First-principles data

[RPBE//r2SCAN+rVV10] α-cristobalite SiO₂(101) with a single-silanol density of 4.9 × 10^14 cm⁻², etch step (*NH)(*O)2SiF + CH3F(g) → (*O)2SiF2···*NH(CH3) (CH3F adding across the Si-N back bond; NH in place of one of the site's O neighbours), 1.63 nm² surface cell (remark: r2SCAN+rVV10 missed its lab check on barriers): activation energy from the adsorbed state = 2.78 eV, transition-state energy relative to the separated reactants = 2.80 eV, backward reaction barrier = 2.39 eV
[rev-vdW-DF2//r2SCAN+rVV10] H-terminated Si(001)-(2×1) stepped surface whose SB step edges are not rebonded, reaction SiH3(g) + H* → SiH4(g) (abstraction by a radical) at a surface Si atom at a step's edge, 4.73 nm² surface cell (remark: r2SCAN+rVV10 missed its lab check on barriers; a barrierless path may exist; the surface has already gained unpaired spins): activation energy from the adsorbed state = 0.28 eV, ΔE‡_overall, largest rise from any state to a subsequent one, desorption step included = 0.28 eV
[ωB97M-V//r2SCAN+rVV10] β-Si3N4(0001) with 6.0 Si-H and 6.0 NH per nm², reaction N-H* + SiMe3(NMe2) → N-SiMe3* + HNMe2 (SiMe3(NMe2) = (dimethylamino)trimethylsilane), 1.50 nm² cell (remark: r2SCAN+rVV10 missed its lab check on barriers): activation barrier from the adsorbed state = 2.03 eV, transition-state energy relative to the separated reactants = 1.37 eV